{"formula": "TiNi2Al4Si3 (titanium nickel aluminum silicide)", "sg": "I4/mmm", "xc": "DFT-PBE", "volume [Å³ per atom]": 14.5}
{"formula": "YAg2BiSe4 (yttrium silver bismuth selenide)", "sg": "P3m1", "xc": "r²SCAN+rVV10", "volume [Å³ per atom]": 26.6}
{"formula": "Ca2LuH7 (calcium lutetium hydride)", "sg": "P3m1", "xc": "r²SCANh", "volume [Å³ per atom]": 10.8}
{"formula": "Y2ZnTiO6 (yttrium zinc titanium oxide)", "sg": "Pmmn", "xc": "r²SCAN+U", "volume [Å³ per atom]": 12.8}